formula  symmetry  case  functional  result
GaAl2N3  Cm  -1.5% isotropic strain within the (010) plane  PBEsol  hole mass (harmonic mean over directions) 0.654 m_e; energy relative to the unstrained cell 6.091 meV/atom; mean in-plane stress, positive in tension -5.923 GPa
AuBiNH  R3m  -  vdW-DF  calculated band gap 0.0 eV